compound & space group & method & energy of formation [eV/atom] \\
\hline
PbSe2Te2Zn3 & No. 6 & AM05 & -0.34 \\
O12SbSn2Ta3 & No. 1 & PBEsol & -2.28 \\